{"formula": "Pd4SnSb", "sg": "P4mm", "xc": "DFT-r2SCAN", "mean atomic volume [Å³/atom]": 18}
{"formula": "vanadium cobalt silicide (V5CoSi2)", "sg": "P-4m2", "xc": "PET-OMat-S (machine-learned potential)", "B0 [GPa]": 190}
{"formula": "Mo-Ru-Ni compound Mo5Ru3Ni2", "sg": "Cm", "xc": "r²SCAN+rVV10", "computed bandgap [eV]": 0.0}
{"formula": "mercury indium antimonide (HgInSb)", "sg": "C2/m", "case": "on the lattice of HgBiSb", "xc": "DFT-r2SCAN", "average DOS within approximately ±0.2 eV of the Fermi level [states/eV per atom]": 0.477}
{"formula": "Hg-Sn-Bi compound Hg2SnBi5", "sg": "Cm", "xc": "DFT (LDA)", "remark": "doubtful: it relaxed to a cell whose proportions differ from the given one's by over 8%", "average DOS within approximately ±0.2 eV of the Fermi level [states/eV per atom]": 0.450}
{"formula": "cesium rubidium selenide (Cs3RbSe2)", "sg": "Ibam", "xc": "DFT-PBEsol", "ΔE relative to the P-4m2 configuration [meV/atom]": -2.759}
{"formula": "GaAsO3", "sg": "R3m", "xc": "DFT-PBEsol", "hole eff. mass (directional harmonic avg.) [m₀]": 1.567}
{"formula": "niobium tantalum boride (NbTa3B4)", "sg": "Pmm2", "xc": "PBEsol+DMFT", "largest lasting magnetic moment of any d shell in the paramagnetic regime [Bohr magnetons]": 0.000, "largest instantaneous d-shell magnetic moment [Bohr magnetons]": 1.678, "quasiparticle mass enhancement factor m*/mb": 1.017}
{"formula": "Ca-Pb compound CaPb2", "sg": "R-3m", "xc": "PBEsol+D3", "average DOS within approximately ±0.2 eV of the Fermi level [states/eV per atom]": 0.225, "average Fermi velocity [10⁵ m/s]": 5.215}
{"formula": "gallium aluminum arsenide (Ga3Al5As8)", "sg": "Cm", "case": "+2.25% uniaxial strain along [001], other dimensions held", "xc": "WC", "computed direct band gap [eV]": 0.887}
{"formula": "CTl4Cl6O", "sg": "R3m", "xc": "rev-vdW-DF2", "hole eff. mass (directional harmonic avg.) [m₀]": 1.107}
{"formula": "strontium carbide (SrC6)", "sg": "Pm-3m", "case": "on the lattice of SrB6", "xc": "optB88-vdW", "average DOS within approximately ±0.2 eV of the Fermi level [states/eV per atom]": 0.430}
{"formula": "Ga3SbSe2Te4", "sg": "Pm", "xc": "MACE-MPA-0+D3(BJ) (machine-learned potential)", "remark": "doubtful: it relaxed to a cell whose proportions differ from the given one's by over 8%", "lowest Γ-point phonon frequency excluding acoustic modes (imaginary reported as negative) [1/cm]": -59.76}
{"formula": "Ti3Si4C7", "sg": "R3m", "case": "+0.8% biaxial strain in the (0001) plane", "xc": "DFT-HSE06", "computed bandgap [eV]": 1.6}
{"formula": "lanthanum nickel hafnium oxide (La2NiHfO6)", "sg": "R-3", "xc": "PBEsol+DMFT", "remark": "not the ground state", "computed bandgap [eV]": 4.6}
{"formula": "C7H6ClNO2", "sg": "P-1", "case": "at 6 GPa", "xc": "HSE06+D3", "computed bandgap [eV]": 4.3}
{"formula": "sodium scandium indium chloride (Na2ScInCl6)", "sg": "R3", "case": "R3 order with 50% unlike pairs", "xc": "SevenNet-0 (machine-learned potential)", "stiffness matrix element C44 [GPa]": 7.48, "Γ-point frequency of the computational cell's topmost phonon branch [1/cm]": 286.0, "energy measured from that of the R3 ordering with an unlike-pair fraction of 100% [meV/atom]": -8.930, "Poisson's ratio (Hill)": 0.323, "aggregate compressional wave velocity VP [km/s]": 3.282, "polycrystalline shear wave velocity [km/s]": 1.680}
{"formula": "Ta2Mn3Co", "sg": "R-3m", "xc": "SevenNet-0 (machine-learned potential)", "remark": "without LO-TO splitting", "highest-frequency Γ mode without LO–TO splitting [1/cm]": 289}
{"formula": "Hf2V2SiGe", "sg": "I4mm", "xc": "RPA@r²SCAN", "heat of formation [eV atom⁻¹]": -0.7}
{"formula": "Zr3ZnIn2", "sg": "P4/mmm", "xc": "DFT-r2SCAN", "average DOS within approximately ±0.2 eV of the Fermi level [states/eV per atom]": 0.657, "Hill-averaged shear modulus GH [GPa]": 49.42, "modulus of elasticity (Hill average) [GPa]": 128.0, "stiffness matrix element C11 [GPa]": 152.1, "stiffness matrix element C12 [GPa]": 77.56, "stiffness matrix element C13 [GPa]": 82.25}
{"formula": "Cs4Pb4I3Cl9", "sg": "Pm", "case": "+2% biaxial strain in the (100) plane", "xc": "DFT-r2SCAN", "mean atomic volume [Å³/atom]": 38}
{"formula": "thallium nickel scandium fluoride (TlNiScF6)", "sg": "P312", "xc": "DFT-PBEsol", "net magnetic moment μ [μB/atom]": 0.2}
{"formula": "La3O4At", "sg": "P4/mmm", "xc": "DFT-PBEsol", "computed direct band gap [eV]": 2.912}
{"formula": "magnesium zinc telluride (MgZn3Te4)", "sg": "P-4m2", "xc": "DFT-PBEsol", "mean atomic volume [Å³/atom]": 29}
{"formula": "Ga-Cu-Ag compound GaCu2Ag", "sg": "P4/mmm", "xc": "HSE12s", "computed bandgap [eV]": 0.0}
{"formula": "SbFeO3", "sg": "Pnma", "xc": "DFT-r2SCAN", "remark": "not the ground state", "reflectance at 589 nm [%]": 19.07, "refractive index at 589 nm": 2.313, "k (589 nm)": 0.675, "refractive index at 193 nm": 2.151, "k (193 nm)": 1.655}
{"formula": "indium germanide (In2Ge)", "sg": "Fm-3m", "xc": "vdW-DF-cx", "average Fermi velocity [10⁵ m/s]": 8.620}
{"formula": "Fe-Rh-Ga compound Fe4RhGa5", "sg": "P4/mmm", "xc": "PBEsol+DMFT", "largest lasting magnetic moment of any d shell in the paramagnetic regime [Bohr magnetons]": 0.769, "largest instantaneous d-shell magnetic moment [Bohr magnetons]": 1.836, "quasiparticle mass enhancement factor m*/mb": 1.800}
{"formula": "rock-salt ZrN", "sg": "Fm-3m", "experiment": "density = 7.09 g/cm³ (fcc), a = 4.56 Å (NaCl type)", "xc": "DFT-r2SCAN", "ρ [g/cm^3]": 7.247, "average nearest-neighbor distance ⟨dNN⟩ [Å]": 2.293, "lattice parameter along the a axis [Å]": 4.586, "⟨d⟩ from the Zr site to its 6 NNs [Å]": 2.293}
{"formula": "Hf4ZrS8Te2", "sg": "P3m1", "xc": "r²SCAN+rVV10", "B0 [GPa]": 34}
{"formula": "tetragonal TlInSe2", "sg": "I4/mcm", "xc": "DFT (LDA)", "B0 [GPa]": 36}
{"formula": "YAlGeO5", "sg": "Pbam", "case": "+2.25% shear strain between [100] and [001]", "xc": "DFT-PBEsol", "remark": "doubtful", "hole eff. mass (directional harmonic avg.) [m₀]": 1.296}